{"formula": "the reaction CH2CH2OH* → CHCH2OH* + H* on Ru(0001)", "xc": "RPBE//rev-vdW-DF2", "activation barrier from the adsorbed reactant [eV]": 0.38}
{"formula": "a free-standing (110) film of 8 cation layers cut from monoclinic (P21/c) Hf0.5Zr0.5O2", "case": "Hf and Zr in alternate planes, with 4 H2O taken up on each face per 38 Å² cell", "xc": "LDA on r2SCAN+rVV10 geometries", "remark": "not checked against measurements; some molecules are loosely bound and turn easily; sensitive to the arrangement of H", "magnitude of the difference between its faces' vacuum levels [eV]": 0.09}
{"formula": "OH⁻-induced splitting of WO2(OH)-OWO2OH (WO3 model cluster) at its W–O bond under aqueous conditions", "case": "hydrolytic pathway, 1 M etchant, 6 added explicit waters", "xc": "ωB97M-V/SMD//B3LYP-D4", "remark": "this method missed its lab check; includes the metal's uptake of water; the metal may hold too few waters; forms with a further bridge, which can be much lower, were left out", "electronic energy of the reactant complex relative to the separated reactants [kJ/mol]": -180.9, "electronic energy of the transition state relative to the separated reactants (W-O breaks) [kJ/mol]": -156.4, "electronic energy of the product complex relative to the separated reactants [kJ/mol]": -170.7}
{"formula": "(101) surface of α-cristobalite SiO2 with 4.9 Q³ silanols/nm²", "case": "band of the O-H stretch of OH bonded to Hf and Si (one mode per cell) at the reacting site after the step O-HfCl3* + NH3 → O-HfCl2(NH2)* + HCl (earlier: HfCl4 binds at O-H and loses Cl as HCl), lateral cell size 1.6 nm²", "xc": "DFT-PBEsol", "remark": "not checked against measurements; the product may have lower forms; rough, from few k-points", "infrared intensity (per cell, summed over both in-plane directions) [km/mol]": 210}
{"formula": "fluorinated (111)-oriented slab of bixbyite Y2O3 with 3.1 × 10¹⁴ fluorine atoms per cm²", "case": "reaction Y(CH3)2* + F* → Y vacancy + YF(CH3)2(g) at a top Y atom (originally bonded to 3 O and 3 F), lateral cell area of 1.94 nm²", "xc": "RPBE//r2SCAN+rVV10", "remark": "not checked against measurements; a state may be metastable", "desorption energy of the etch product [eV]": 5.20}
{"formula": "ZrO2 with the monoclinic P21/c structure, La acceptors on 6.25% of the cation sublattice, O-site vacancies (1.56%) providing charge compensation", "case": "fully relaxed Zr30La2O63 supercell, one special quasi-random structure", "xc": "r2SCAN+rVV10", "remark": "not checked against measurements", "shortest edge of the pseudocubic cell [Å]": 5.148, "middle edge of the pseudocubic cell [Å]": 5.271, "longest edge of the pseudocubic cell [Å]": 5.297}
{"formula": "the first transition state in the aqueous cleavage of the In-N bond of In(OH)2(H2O)-NHIn(OH)2(H2O) (a cluster model of InN) by HF with H3O⁺", "case": "3 further explicit waters, etchant at 1 mol/L, its parts already together, a path on which the metal first binds the new group; at this point: In-F forms", "xc": "ωB97M-V/SMD//B3LYP-D4", "In-N Wiberg bond order (bond to the leaving group)": 0.45, "intrinsic atomic orbital charge on the central In [e]": 1.58, "intrinsic atomic orbital charge on the leaving N [e]": -1.00, "In-F Wiberg bond order (forming bond)": 0.09}
{"formula": "amorphous Ga-Zn oxide (Ga:Zn = 1:2)", "case": "O atom (bonded to 2 Ga and 1 Zn; 3.80 Å from the defect) at an O vacancy (charge +2; the missing O was bonded to 1 Ga and 2 Zn; nearest metals Zn at 2.5 Å, Zn at 2.5 Å, Ga at 2.9 Å, Ga at 3.1 Å and Ga at 3.4 Å)", "xc": "DFT-r2SCAN", "remark": "such values missed their lab check; a learned potential made the glass; includes a lasting rearrangement of the glass", "quadrupole coupling C_Q of ¹⁷O [MHz]": 5.68, "field-gradient asymmetry η": 0.45}
{"formula": "wurtzite Zn0.67Mg0.33O with Ce on 2.08% of the cation sites and compensating vacancies on 2.08% of the cation sites", "case": "stress-free, one quasi-random Zn30Mg16CeO48 cell, single domain", "xc": "r2SCAN+rVV10", "remark": "this method missed its lab check", "piezoelectric constant d33 [pm/V]": 15.5, "piezoelectric constant d31 [pm/V]": -6.8, "piezoelectric constant d15 [pm/V]": -9.3, "piezoelectric constant d33,f of a clamped film (along c) [pm/V]": 8.44}
{"formula": "reaction Al(CH3CH(CH2)CH3)(Cp)* → Al(CH3CH(CH2)CH3)* + (Cp)* on Al-terminated Al3Ti(110)", "xc": "optB88-vdW//rev-vdW-DF2", "remark": "this method puts whole depositions too far uphill", "reaction energy (each species adsorbed separately) [eV]": -0.05}
{"formula": "decomposition of adsorbed CNH2 to adsorbed NH2 and adsorbed atomic carbon on Al-terminated Al3Ta(110)", "xc": "r2SCAN+rVV10//rev-vdW-DF2", "remark": "not checked against measurements", "reaction energy (each species adsorbed separately) [eV]": -0.70}
{"formula": "tantalum disilicide", "sg": "P6_222", "case": "complex of one Si atom on an Ta site and one Ta vacancy", "xc": "r2SCAN + transition-state theory with r2SCAN vibrations", "remark": "this method missed its lab check on diffusion in compounds; a lower path may exist", "log10 of the defect's own diffusion coefficient in cm²/s at 300 °C (along c)": -41.0}
{"formula": "Heusler InZrNi2", "xc": "r2SCAN + Boltzmann transport with electron-phonon scattering", "remark": "this method missed its lab check on Hall coefficients for a constant mean free path", "ordinary weak-field Hall coefficient at 295 K (negative if electron-like) [×10⁻¹⁰ m³/C]": -0.649, "phonon-limited Hall mobility at 295 K [cm²/(V s)]": 1.3}
{"formula": "gaseous TaBr⁺", "case": "quartet, cation of: tantalum monobromide", "xc": "ωB97M-V//ωB97X-D3(BJ)", "remark": "the doublet is spin-contaminated, so the true gap may differ much", "electronic energy of the doublet relative to the quartet [eV]": 0.23}
{"formula": "fcc Cu Σ9 (221)[1-10] symmetrical tilt grain boundary containing Ti", "case": "1.3 solutes per nm² of boundary", "xc": "RPBE", "remark": "the same calculation in r2SCAN missed its lab check", "segregation energy from its most stable site in bulk Cu (negative if bound) (most stable site) [eV]": -0.16}
{"formula": "the reaction Ni(CH2CHCH2)(CH2CHCH)* → Ni(CH2CHCH2)* + CH2CHCH* on Ni(111)", "xc": "RPBE//rev-vdW-DF2", "remark": "the saddle has no imaginary mode on a rigid slab", "activation barrier from the adsorbed reactant [eV]": 0.76}